[r²SCAN] Li2BeH4 [R-3]: magnetic moment per atom = 0.00 μB/atom
[r²SCAN] Ca2MnNi6 [Imm2]: magnetic moment per atom = 0.75 μB/atom
[r²SCAN] K3Mn2AuO4 [P4/mmm]: magnetic moment per atom = 0.00 μB/atom
[HSE06+D3] CdI2-type magnesium diiodide [P-3m1]: magnetic moment per atom = 0.00 μB/atom